At the PW6B95-D3(BJ)//ωB97X-D3(BJ) level, the gas-phase protolysis Cu(acac)2 + HI → Cu(acac)I + Hacac (Hacac: acetylacetone (enol), acac: acetylacetonate) (remark: the same calculation in ωB97M-V missed its lab check on activation energies) shows an activation enthalpy at 298 K (from separated reactants, doublet path) of -2.6 kJ/mol.
According to RPBE, fluorine diffusing interstitially in Ru (path: the lowest for long-range travel along one line) (remark: the same calculation in PBEsol missed its lab check) has a migration volume (positive if pressure raises the barrier) of 0.0 Å³, a slope of the migration barrier with tensile biaxial strain in the (001) plane of -246 meV/% and a slope of the migration barrier with tensile strain under uniaxial stress along [100] of -92 meV/%.
At the DFT (r2SCAN) level, the asymmetric 26.5° grain boundary (7 -12 4)/(-13 -6 2) (Σ19) in fcc Ir shows a radius of the largest interstitial hole, to the nearest nucleus of 2.23 Å.
At the DFT (PBEsol) level, H in place of O in the a-Al$_{2}$O$_{3}$ stack between TiN(001) electrodes (1.9 Å from the outermost atomic plane of the electrode at interface 1, coordinated by 3 Al and 1 Ti, 8.6×10¹³ cm⁻²) (remark: one site in one model; includes another atom's leaving its site; includes a wider rearrangement of the stack; another form of the defect shifts it differently; only its sign was checked against measurements) shows a shift of the electron barrier (positive if the effective work function rises) of 0.15 eV.
According to optB88-vdW//rev-vdW-DF2, the dissociation of adsorbed OH into adsorbed H and O on the Ni-terminated δ-Ni$_{2}$Si(100) surface (lattice parameters b < a < c) (remark: the same calculation in rev-vdW-DF2 missed its lab check) has an activation barrier from the adsorbed reactant of 1.24 eV.
At the harmonic transition-state theory on RPBE//rev-vdW-DF2 level, dissociation of adsorbed Mo(C$_{6}$H$_{6}$) into Mo* and C$_{6}$H$_{6}$* on Mo(110) shows a log10 of the forward rate constant in s⁻¹ (200 °C) of 9.5, a log10 of the forward rate constant in s⁻¹ (300 °C) of 10.1, a log10 of the forward rate constant in s⁻¹ (400 °C) of 10.6 and a log10 of the backward rate constant in s⁻¹ (300 °C, per site at unit coverages) of 8.8.
At the HISS + one-dimensional multiphonon theory with HSE06 coupling level, phosphorus at the oxygen position in alpha-quartz SiO$_{2}$ in No. 154 (total spin moment of 2 μB in the +1 charge state and 1 μB in the 0 charge state) (remark: the spin is unsure; such values missed their lab check badly, and real capture can be far faster) shows a direct multiphonon capture cross-section at 300 K (hole capture at charge 0) of 4.3e-21 cm².
At the HSE06 on r2SCAN geometries level, an O atom (bonded to 3 In and 1 Ga; to 2 In and 1 Ga without the defect; 3.00 Å from the defect) at an O vacancy holding two H (charge +2; as one H on metal and a hydroxyl; the missing O was bonded to 4 In; nearest metals In at 2.1 Å, In at 2.2 Å, In at 2.3 Å, In at 2.7 Å and In at 3.6 Å) in amorphous In-Ga-Zn-O (In:Ga:Zn = 4:1:1) (remark: such values missed their lab check; a learned potential made the glass; includes a lasting rearrangement of the glass) shows a quadrupole coupling C_Q of ¹⁷O of 4.25 MHz.
At the r2SCAN+rVV10 level, the reaction O-H* + MoO2Cl2 → O-MoO2Cl* + HCl (first ligand exchange) on hydroxylated monoclinic ZrO2(001), with 7.5 bridging OH per nm² (1.07 nm² cell) shows a zero-point correction to the activation barrier (from the adsorbed state) of -0.13 eV, a zero-point correction to the transition-state energy (relative to the separated reactants) of -0.08 eV, a zero-point correction to the adsorption energy before reaction of 0.04 eV and a zero-point correction to the reaction energy (from the separated reactants to the separated products) of -0.11 eV.
At the rev-vdW-DF2 level, MoCp2 adsorbed on Si-terminated tetragonal MoSi2(112) (remark: this method missed its lab check) shows a formation energy (against Mo(s), CH4(g) and H2(g)) of 10.21 eV.
At the LAK on r2SCAN geometries level, an O atom (bonded to 1 In, 1 Ga and 2 Zn at 1.89 to 2.21 Å) in low-density non-crystalline InGaZnO$_{4}$ (mass density 5.24 g/cm³) (defect-free, melt-quenched sample 7) (remark: such values missed their lab check; a learned potential made the glass) shows a quadrupole coupling C_Q of ¹⁷O of 1.58 MHz.
According to PBEsol ΔSCF on HSE06 geometries, a C atom (bonded to 1 N at 1.56 Å and 3 Si at 1.93 to 1.95 Å; bonded to the added N; 1.3 Å into the 4H-SiC from the interface at the Si face (0001) of 4H-SiC) at a C dangling bond (backed by three C, a C on a Si site of the top layer) with N in place of the C (charge 0; 0.9 Å into the 4H-SiC from the interface at the Si face (0001) of 4H-SiC) in a stack of 4H-SiC with SiO$_{2}$ films on its polar faces (model 4) (remark: atoms' shifts narrowly missed their lab check; one small model of the interface) has a core-level C 1s binding-energy shift (relative to the mean line inside the 4H-SiC without the defect) of 1.22 eV, an initial-state part of the C 1s shift (relative to the mean line inside the 4H-SiC without the defect) of 1.18 eV and a final-state (screening) part of the C 1s shift (relative to the mean line inside the 4H-SiC without the defect) of 0.04 eV.